Simulation summary

cubic Ni6O8Si (Fm-3m); r2SCAN+U; magnetic moment per atom: 0.0 μB/atom
orthorhombic AsFeP (P2_12_12_1); DFT-r2SCAN; formation enthalpy: -0.3 eV atom⁻¹
Ti4Be2C5 (P-3m1), (0001) surface; DFT-r2SCAN; work function Φ: 4.0 eV
orthorhombic LiS4SiSr4 (Pban); DFT-r2SCAN; formation enthalpy: -2.0 eV atom⁻¹
tetragonal Hf2Si2W (P4/mbm); DFT-r2SCAN; formation enthalpy: -0.7 eV atom⁻¹
orthorhombic AuBiO2 (Pnma); DFT-r2SCAN; magnetic moment per atom: 0.0 μB/atom
hexagonal Ga18N19Zr36 (P-6m2); DFT-r2SCAN; average volume per atom: 16 A^3/atom
CaNi2O4 (Fddd), (001) surface; DFT-r2SCAN; γ_surf: 0.9 J/m2